isolated Ir adatom at a close-packed step edge of Pt(100) | transition-state theory on PBEsol with r2SCAN+rVV10's prefactor (remark: the same calculation in r2SCAN+rVV10 missed its lab check on barriers; the adatom is metastable, as it's lower once it enters or rearranges the surface; functionals disagree on its spin; the prefactor is assumed, and may be tenfold off) | per-path rate constant for interlayer exchange down the step at 25 °C 270 s⁻¹ | per-path rate constant for interlayer exchange down the step at 100 °C 27000 s⁻¹ | per-path rate constant for interlayer exchange down the step at 250 °C 5.1e+06 s⁻¹ | per-path rate constant for interlayer exchange down the step at 400 °C 9.3e+07 s⁻¹
beta-gallium sesquioxide, complex of a vacancy on the oxygen sublattice and beryllium substituting for gallium, charge 0, spin 1/2, on the Ga site with 4 O at a mean 1.84 Å and the O site with 3 Ga at a mean 1.91 Å, about Cs symmetry, nucleus: O with 4 Ga at 1.88 to 2.07 Å, 2.06 Å from the atom with the most spin | DFT-HSE06 (remark: this charge is never the stable one) | PAW-sphere p spin population of the atom 0.043 electrons
N substituting for O near the interface of Al2O3 on GaN(0001), depth 4.6 Å in a-Al2O3 from interface 2 with the N face (000-1) of GaN, site with 3 Al neighbours | TASK (remark: one site in one model; shallow levels aren't counted) | stable charge state at the VBM of GaN 1 e | q (EF at GaN CBM) -1 e
amorphous indium zinc oxide with an atomic In:Zn ratio of 2:1, O atom (bonded to 2 In and 2 Zn; 2.76 Å from the defect) at an O vacancy holding two H (charge +2; as one H on metal and a hydroxyl; the missing O was bonded to 2 In and 2 Zn; nearest metals Zn at 2.2 Å, In at 2.2 Å, Zn at 2.3 Å, In at 2.6 Å and In at 2.9 Å) | HSE06 on r2SCAN geometries (remark: such values missed their lab check; a learned potential made the glass; includes a lasting rearrangement of the glass) | oxygen-17 quadrupolar coupling C_Q -3.16 MHz
RuAl (Pm-3m), F at a vacancy of Ru near Ru on Al's site | DFT-r2SCAN (remark: not checked against measurements; it's magnetic in only some functionals) | formation energy referenced to F substituting for Al -1.75 eV
reaction Al(CH3)3Br* + ZrBr3* → Al(CH3)2Br* + Zr(CH3)Br3* on Al-terminated D023-ZrAl3(110) | harmonic transition-state theory on r2SCAN+rVV10//rev-vdW-DF2 (remark: the same calculation in rev-vdW-DF2 missed its lab check on barriers; the saddle is only one stage's, and another may be higher; DFT didn't follow the whole path) | log10 k_fwd (s⁻¹ per site, unit coverages) at 200 °C 9.8 | log10 k_fwd (s⁻¹ per site, unit coverages) at 300 °C 10.1 | log10 k_fwd (s⁻¹ per site, unit coverages) at 400 °C 10.2 | log10 of the reverse rate coefficient in s⁻¹ per surface site at 300 °C, for unit coverages of the reacting species 1.1
gaseous BH3(thf), name: trihydrido(tetrahydrofuran)boron | G0W0@ωB97X-D3(BJ)//ωB97X-D3(BJ) | ionization energy of occupied level 1, counted from the highest, degenerate levels grouped 10.6 eV | ionization energy of occupied level 2, counted from the highest, degenerate levels grouped 10.8 eV | ionization energy of occupied level 3, counted from the highest, degenerate levels grouped 12.1 eV | ionization energy of occupied level 4, counted from the highest, degenerate levels grouped 12.9 eV | ionization energy of occupied level 5, counted from the highest, degenerate levels grouped 13.3 eV | ionization energy of occupied level 6, counted from the highest, degenerate levels grouped 13.6 eV
monoclinic HfO2 (P21/c), F on O's site next to Lu on Hf's site, charge -1, spin 1/2, on the O site with 3 Hf at a mean 2.08 Å, about C1 symmetry, nucleus: Hf with 6 O at 2.07 to 2.28 Å and 1 F at 2.16 Å, with the most spin | DFT-HSE06 (remark: hardly checked against measurements for such a metal; the orbital term is left out, and may be large; the isotropic part lacks core polarization) | isotropic hyperfine coupling constant of ¹⁷⁷Hf -11.5 MHz | ¹⁷⁷Hf dipolar HFC A_dip (A∥ = A_iso + 2A_dip) 7.35 MHz
CO adsorbed on Si-terminated NiSi2(111) precovered with 7.8 CO per nm², cell cross-section 1.15 nm^2 | rev-vdW-DF2 (remark: the surface itself rearranges; an adsorbed state may be short-lived; the layer has a lower arrangement that the search missed; the layer is metastable) | total net Bader charge summed over the adsorbate atoms -2.15 e | Δφ on adsorption 0.15 eV | ω_max of the adsorbate (harmonic) 959 cm^-1
perovskite BaZrO3 with 2 Nd substituting for Ba and 1 Ba vacancy per 8 formula units, stress-free Pmm2 phase, lowest-energy configuration sampled | DD-PBE0 on r2SCAN+rVV10 geometries (remark: not checked against measurements; 4f levels left out) | computed VBM–CBM gap 5.40 eV
GeS2 (amorphous), one CO molecule, at the bottleneck of one simulation cell, centered 2.46 Å from the nearest atom of the unperturbed glass, shortest guest–host contact O···S 3.00 Å | transition-state theory on r2SCAN+rVV10 (remark: not checked against measurements; a learned potential made the glass; uncertain by an order of magnitude or more; a real film may be far more permeable) | log₁₀[P/(mol m⁻¹ s⁻¹ Pa⁻¹)] (that cell, dilute gas, 25 °C) -21.6 | log₁₀[P/(mol m⁻¹ s⁻¹ Pa⁻¹)] (that cell, dilute gas, 200 °C) -19.1 | log₁₀[P/(mol m⁻¹ s⁻¹ Pa⁻¹)] (that cell, dilute gas, 400 °C) -17.7
atomic nitrogen on the Si-terminated (112) face of tetragonal WSi2, nitrogen overlayer of 4.8 atoms/nm² (4 per cell), most loosely bound atom at its most stable binding site, others left adsorbed | rev-vdW-DF2 | N local vibrational mode (LVM) frequency, lowest of three, host frozen 408 cm^-1 | middle of the three vibrational frequencies of N (host atoms fixed) 484 cm^-1 | ν_max(N) (highest of 3 modes, fixed host) 889 cm^-1
HfSi(210) surface reaction CH2CHCHC* → CHCHCHC* + H* (Si-terminated slab, cell edges b < c < a) | harmonic transition-state theory on r2SCAN+rVV10//rev-vdW-DF2 (remark: the same calculation in rev-vdW-DF2 missed its lab check on barriers) | log10 k_fwd (s⁻¹) at 200 °C 3.6 | log10 k_fwd (s⁻¹) at 300 °C 5.2 | log10 k_fwd (s⁻¹) at 400 °C 6.4 | log10 of the reverse rate coefficient in s⁻¹ per surface site at 300 °C, for unit coverages of the reacting species 3.8
HF-induced splitting of the Si–N bond in a water-solvated silicon nitride cluster (Si(OH)3-NH2), microsolvated by 6 extra waters, 1 mol/L etchant, associative route | ωB97M-V/C-PCM//B3LYP-D4 (remark: this method missed its lab check) | ΔG(separated reactants → reactant complex) at 25 °C -8.6 kJ mol⁻¹ | Gibbs energy of activation Δ‡G for TS1 measured from the isolated reactants (formation of the Si-F bond, 25 °C) 23.2 kJ mol⁻¹ | ΔG(separated reactants → intermediate adduct) at 25 °C -41.7 kJ mol⁻¹ | ΔG_TS2 (Si-N breaking + H transfer, T = 25 °C, relative to the free reactants) -22.1 kJ mol⁻¹ | product-complex free energy at 25 °C, referenced to the free reactants -49.7 kJ mol⁻¹
Cl transfer to the surface (SiHCl3* → SiHCl2* + Cl*) on the Si-terminated C54-TiSi2(111) slab with a preadsorbed Si adlayer of 8.8 atoms nm⁻², cell cross-section 1.36 nm^2 | harmonic transition-state theory on r2SCAN+rVV10//rev-vdW-DF2 (remark: the same calculation in rev-vdW-DF2 missed its lab check on clean surfaces' barriers) | log10 k_fwd (s⁻¹) at 200 °C 2.8 | log10 k_fwd (s⁻¹) at 300 °C 4.4 | log10 k_fwd (s⁻¹) at 400 °C 5.6 | log10 of the reverse rate coefficient in s⁻¹ per surface site at 300 °C, for unit coverages of the reacting species -0.4 | log10 of the reactive uptake coefficient per gas-surface collision at T = 300 °C -8.6
substitutional carbon (C_O) near the interface in an amorphous Al2O3-on-InGaZnO4 stack, both layers amorphous, d_int = 6.3 Å (in a-InGaZnO4, from interface #2) | DFT-HSE06 (remark: one site in one model; shallow levels aren't counted; includes a wider rearrangement of the stack; a lower state of another sort isn't counted) | stable defect charge from VBM to CBM of amorphous InGaZnO4 6 e
diamond cubic elemental silicon, titanium interstitial defect, charge 0, spin 1, about C3v symmetry, nucleus: Si with 4 Si at 2.33 to 2.44 Å and 1 Ti at 2.43 Å, 2.43 Å from the atom with the most spin | r2SCAN on HSE06 geometries (remark: the ground state is unsure; the isotropic part lacks core polarization) | isotropic part of the ²⁹Si hyperfine tensor 30.3 MHz | axial component b of the ²⁹Si hyperfine tensor (A∥ = a + 2b) -0.79 MHz
a-InGaZnO (In:Ga:Zn = 2:1:3), O atom (bonded to 1 Ga and 3 Zn; 3.39 Å from the defect) at an O vacancy (charge +2; the missing O was bonded to 2 In and 1 Zn; nearest metals In at 2.3 Å, In at 2.5 Å, Zn at 2.8 Å, Ga at 2.9 Å and Ga at 3.0 Å) | HSE06 on r2SCAN geometries (remark: such values missed their lab check; a learned potential made the glass) | oxygen-17 quadrupolar coupling C_Q -3.16 MHz
amorphous gallium zinc oxide with an atomic Ga:Zn ratio of 1:5, Zn atom (bonded to 3 O; to 4 O without the defect; 2.48 Å from the defect) at an O vacancy (charge 0; the missing O was bonded to 2 Ga and 1 Zn; nearest metals Ga at 1.6 Å, Ga at 1.8 Å, Zn at 2.5 Å, Zn at 3.0 Å and Zn at 3.4 Å) | HSE06 on r2SCAN geometries (remark: such values missed their lab check; a learned potential made the glass) | ⁶⁷Zn quadrupolar coupling constant C_Q 45.3 MHz
α-aluminum(III) oxide (R-3c), complex of yttrium substituting for aluminum and calcium substituting for aluminum, charge -1, atom: Ca with 6 O at 2.06 to 2.34 Å, part of the defect | HSE06 ΔSCF on r2SCAN geometries (remark: such values missed their lab check, which had only other elements) | Ca 2p BE shift referenced to the calcium-on-aluminum defect with charge -1 0.08 eV
MgZnO2 (Pmc21) with Sb on 12.5% of the Zn sites (2.6×10²¹ cm⁻³), ordered alloy, periodic array of neutral dopants, at the undoped r2SCAN lattice, site symmetry m, no spin-orbit coupling | TASK on r2SCAN geometries (remark: not checked against measurements; the host is distorted throughout the cell; another form is close in energy, and other methods may prefer it) | computed average energy of the spin-majority Sb p gap state, referenced to the valence-band maximum 3.31 eV | computed lower edge of the majority-spin Sb p in-gap level relative to the valence band maximum 3.09 eV | computed top of the majority-spin-channel Sb p defect band in the gap, referenced to the VBM 3.44 eV | occupied fraction of the majority-spin Sb p-derived defect level in the energy gap 100 % | Sb-projected weight of the majority-spin Sb p level within the bandgap 52 %
BPSG oxide with atomic ratios B/Si = 3/14 and P/Si = 2/14 (simulation cell Si28B6P4O75), reaction P-O + HBr → P-Br + H-O of one molecule with one P-O bond, at one 1.58 Å bond picked for a low transition state and for a low product, with the attacked P bonded to 4 O, and the leaving O to 1 P and 1 Si at an angle of 137° to the bond, at the transition state | r2SCAN+rVV10 (remark: the glass is a bond-switching model; other bonds change too; the highest of 2 saddles; a higher saddle may lie on the way) | Bader charge on P at the site of attack 3.37 e | Bader charge q(O) of the leaving atom -1.50 e | q_Bader(Br of the molecule) -0.38 e | Bader charge on the transferred H atom 0.68 e
BSG oxide with a 4:15 B-to-Si atomic ratio (simulation cell Si30B8O72), reaction B-O + HCl → B-Cl + H-O of one molecule with one B-O bond, single representative site, bond length 1.36 Å, bond angle 143° at the leaving O, nearest neighbors 3 O for the attacked B and 1 B and 1 Si for the leaving O | transition-state theory on r2SCAN+rVV10 (remark: not checked against measurements; the glass is a bond-switching model; may be several orders of magnitude too high; the highest of 2 saddles; no tunnelling or back reaction) | log10 rate coefficient (s⁻¹, molecule already at the bond, 25 °C) -5.0 | log₁₀ of the pseudo-first-order rate constant per bond in s⁻¹, in equilibrium with gas at 1 bar and 25 °C -10.9
Q³ α-cristobalite SiO2(101) surface (4.9 SiOH nm⁻²), band of the Si-O stretch of OH bonded to Si (mixed with the motion of the slab's own bonds; bend of OH bonded to Si; the higher in wavenumber of 2 such; 6 modes per cell) at the reacting site after the step Hf-O-H* + ZrCl4 → Hf-O-ZrCl3* + HCl (earlier: HfCl4 binds at O-H and loses Cl as HCl, then H2O replaces the grafted group's Cl with OH, releasing HCl (three times)), supercell cross-section 1.6 nm² | DFT-PBEsol (remark: such values missed their lab check in r2SCAN+rVV10; the product may have lower forms) | intensity-weighted harmonic frequency ΣI_iω_i/ΣI_i 962 cm^-1
amorphous In-Zn oxide (In:Zn = 1:5), In atom (bonded to 6 O; 2.68 Å from the defect) at an O vacancy holding two H (charge +2; as one H on metal and a hydroxyl; the missing O was bonded to 2 In and 2 Zn; nearest metals Zn at 1.8 Å, In at 2.4 Å, In at 2.4 Å, Zn at 2.8 Å and Zn at 3.6 Å) | DFT-r2SCAN (remark: such values missed their lab check, which had only other elements; a learned potential made the glass; the sign means little, as η is near 1) | ¹¹⁵In C_Q 185 MHz | electric field gradient asymmetry parameter 1
B1 magnesium monoxide, antimony substituting for magnesium, defects of charge -1, ignoring scattering from mobile carriers | r2SCAN + T-matrix and Boltzmann transport (remark: this method missed its lab check on dopants that give free carriers; the defect's scattering is probably a little low; may not be converged in the phonon mesh) | defect density threshold for 10% suppression of κph at room temperature 4.3e+18 cm^-3 | defect density threshold for 50% suppression of κph at room temperature 7.9e+19 cm^-3
bare TiO2(110) in the rutile structure, ordered monolayer of the amine C10H6F17N (R-NH2 → RNH2*, R = 1H,1H,2H,2H-perfluorodecyl), packing density 3.49 molecules/nm², 2 per supercell | optB88-vdW on rev-vdW-DF2 geometries (remark: this kind of calculation missed its lab check; sensitive to the slab's thickness; such changes were mostly too negative) | change in work function after coating, taken as the vacuum-level step with band bending neglected -0.75 eV
aqueous-phase [Au(C3H3N2)2]−, linear, singlet, ligand bound by 2 ring N; ligand, in any protonation state: imidazole | B3LYP-D4/C-PCM with no outer waters | zero-point energy (ZPE) 317.0 kJ mol⁻¹ | number of atoms directly bonded to the gold atom 2
clean Al(111) single-crystal surface, ordered monolayer of the phosphonic acid C11H25O3P (R-PO(OH)2 → RPO3H* + ½ H2, R = undecyl), packing density 4.15 molecules/nm², 2 per supercell | BEEF-vdW on rev-vdW-DF2 geometries (remark: not checked against measurements; a thicker slab binds a little more weakly) | monolayer formation energy per molecule from the uncoated substrate and the vapor (negative values favorable) -2.92 eV
monoclinic ZrO2 (P21/c), Ti on Zr's site next to a vacancy of O, charge +1, spin 1/2, on the O site with 3 Zr at a mean 2.09 Å, about C1 symmetry, nucleus: O with 1 Ti at 2.09 Å and 3 Zr at 2.16 to 2.30 Å, 2.09 Å from the atom with the most spin | DD-PBE0 on HSE06 geometries | isotropic ¹⁷O hyperfine constant A_iso 2.73 MHz | A_dip(¹⁷O) (A∥ = A_iso + 2A_dip) -1.39 MHz | nuclear quadrupole coupling constant of ¹⁷O 1.16 MHz | atomic spin population (Voronoi partitioning) 0.008 electrons
short-circuited TiN(111)/AlN(0001)/TiN(111) capacitor with a wurtzite film and Ti-terminated electrodes, 8 cation planes thick, rock-salt TiN strained to fit the film, abrupt single-domain model, with 2/3 N added for each outermost cation at its top interface, polarized toward the top interface | r2SCAN+rVV10 (remark: not checked against measurements) | out-of-plane polarization ratio P_mid-film/P_bulk 102 %
bare Mo(110), band of the umbrella of CH3 bonded to Si (one mode per cell) at the reacting site before the step Cl* + SiMe3* → SiMe3Cl (earlier: SiMe3Cl dissociates at its bond to Cl), 1.1 nm² cell | rev-vdW-DF2 (remark: not checked against measurements) | absolute IR intensity A per cell (E-field perpendicular to the surface) 1.3 km/mol